Task: estimate the r2SCAN with semicore states result for an O atom (bonded to 1 In and 2 Ga at 1.80 to 2.25 Å) in amorphous InGaZnO4 with a low mass density of 5.53 g cm⁻³ (undefected host, quenched structure no. 1) (remark: such values missed their lab check; a learned potential made the glass).
Answer: ¹⁷O QCC (C_Q) 4.81 MHz